r2SCAN on HSE06 geometries gives Feᵢ in Si (charge 0, spin 1, about Td symmetry, nucleus: Si with 4 Si at 2.35 to 2.38 Å and 1 Fe at 2.74 Å, 2.74 Å from the atom with the most spin, mean of 6 alike) a net spin within the atom's Voronoi cell of -0.030 electrons.
r2SCAN on HSE06 geometries predicts that B on C's site next to a vacancy of C in C (Fd-3m) (charge -1, spin 1, about C3v symmetry, nucleus: C with 4 C at 1.54 to 1.55 Å, 2.45 Å from the atom with the most spin, mean of 6 alike) has a net spin within the atom's Voronoi cell of 0.032 electrons.